First-principles data

We ran HSE06 on HSE06+D3(BJ) geometries on an S atom (bonded to 3 W at 2.37 Å; 3.2 Å from the defect's centre; 1.4 Å into the monolayer WS2 from the other interface) at an S vacancy (charge 0; 1.5 Å into the monolayer WS2 from the interface) in a stack of amorphous HfO2 on monolayer WS2 (remark: one small model of the interface) and found that its IAO atomic charge of sulfur in the electronic ground state is -0.17 e.